compound, space group, theory, imaginary part of the interband dielectric function at 0.5 eV, imaginary part of the interband dielectric function at 0.75 eV, imaginary part of the interband dielectric function at 1 eV, imaginary part of the interband dielectric function at 1.25 eV, imaginary part of the interband dielectric function at 1.5 eV, imaginary part of the interband dielectric function at 2 eV
Zn8Cu4Mg, I4/m, r2SCAN, 48, 19, 13, 14, 18, 27
Zn5Rh6Ca, Immm, r2SCAN, 75, 30, 23, 18, 15, 14